Simulation summary

Formula	Symmetry	System	Theory	Remark	Surface energy γ [J/m2]
WP2	C2/m	(010) surface plane, 6.3-Å-thick slab	SOGGA	doubtful: it includes the strain energy of another functional's geometry	2.2